First-principles data

compound, symmetry, case, functional, remark, result
ordered Hf0.5Zr0.5O2, "Pc, #7", "oxygen vacancy next to gallium substituting for hafnium, polar orthorhombic phase, Hf and Zr in alternate (001) planes, charge -2, spin 1/2, on the O site with 2 Hf and 1 Zr at a mean 2.11 Å, about C1 symmetry, nucleus: Zr with 7 O at 2.04 to 2.25 Å, 3.52 Å from the atom with the most spin", DD-PBE0 on HSE06 geometries, -, net spin on the atom (in its Voronoi cell) 0.012 electrons
reactant complex (RC) of the oxidative addition Co(CO)3(g) + CH3OH(g) → CoH(CH3O)(CO)3(g), -, spin-1/2 state, ωB97X-D3(BJ), -, O-H distance (bond that the reaction breaks) 0.96 Å; O-H Mayer bond order (bond that the reaction breaks) 0.96; Co-O distance (bond that the reaction forms) 2.10 Å; Co-O Mayer bond order (bond that the reaction forms) 0.23; Co-H distance (bond that the reaction forms) 2.61 Å; Co-H Mayer bond order (bond that the reaction forms) 0.00
"aqueous GeH2(SiH3)-SiH3 + HF reaction (Ge–Si cleavage, SiGe cluster model)", -, "1 M etchant, +2 explicit H2O, direct reaction, no adduct formed", ωB97M-V/C-PCM//B3LYP-D4, this method missed its lab check; the change with temperature is unreliable; ωB97M-V's barriers for Ge and SiGe are far above those from measured etch rates, "log10 of the Eyring rate per bond in s⁻¹ (80 °C, 1 mol/L of etchant) -19.5"
wurtzite aluminum nitride, -, "aluminum vacancy next to sulfur substituting for nitrogen, charge -1, spin 1/2, about C1 symmetry, nucleus: N with 4 Al at 1.88 to 1.90 Å, 2.89 Å from the atom with the most spin, the lower in isotropic coupling's size of 2 such", DD-PBE0 on HSE06 geometries, -, isotropic ¹⁴N hyperfine coupling a 3.64 MHz; axial ¹⁴N hyperfine coupling b (A∥ = a + 2b) 1.84 MHz; quadrupole coupling eQVzz/h of ¹⁴N -0.04 MHz; net spin on the atom (in its Voronoi cell) 0.031 electrons
one Se atom on free-standing pristine monolayer 1H-WSe2, -, -, RPBE-D3(0) on r2SCAN+rVV10 geometries, "r2SCAN+rVV10 missed the one such barrier measured; bonds of the sheet break open; new bonds form within the sheet; the atom probably desorbs more easily than it passes; the top is a crossing of two spin states, not a saddle; changing places with one of the sheet's atoms may be far easier; partly strain, at r2SCAN+rVV10's lattice constant", barrier to pass through the sheet from where it lands 5.75 eV
MoN, Pnma, "dissolved Ir, rich limits set by the pure elements or spontaneous vacancies, ignoring other compounds", DFT (r2SCAN), "not checked against measurements; the perfect host can distort, which makes this less sure; this route is in doubt", "equilibrium activation energy of diffusion as an interstitial, from its most stable site (Mo-rich) 7.24 eV; equilibrium activation energy of diffusion as an interstitial, from its most stable site (N-rich) 8.27 eV"
clean Cu(111) surface, -, "F atom (bonded to I, and to Cu of the surface; F-I 2.13 Å, F-surface Cu 2.12 Å; one of 2 alike) of intact adsorbed IF5, surface concentration Γ = 1.14 nm⁻²", r2SCAN ΔSCF on r2SCAN+rVV10 geometries, "not checked against measurements; partly dissociated, with a bond stretched by over 18%", "core-level F 1s binding-energy shift (relative to F bonded to I in gaseous IF5, a mean over 5 such atoms, after adding the adsorbate-free surface's work function) -4.93 eV; initial-state part of the F 1s shift (relative to F bonded to I in gaseous IF5, a mean over 5 such atoms, after adding the adsorbate-free surface's work function) -1.73 eV; final-state (screening) part of the F 1s shift (relative to F bonded to I in gaseous IF5, a mean over 5 such atoms, after adding the adsorbate-free surface's work function) -3.20 eV"
hexafluoroacetylacetone (enol) adsorbed on bare β-Si3N4(0001), -, "coverage 0.67 per nm², reacted: split into C5HO2F6 (on N and Si) and H (on N), 1 O-H bond opened", HSE06-D3//r2SCAN+rVV10, "not checked against measurements; the surface is metastable, as it has a lower form; other products may be lower", reactive adsorption energy from the gas (negative if exothermic) -8.32 eV